{"compound": "B1 magnesium selenide", "system": "+3.6% [001] uniaxial strain", "method": "r2SCAN", "energy relative to the unstrained cell [meV/atom]": 7.717, "uniaxial stress, positive in tension [GPa]": 3.161}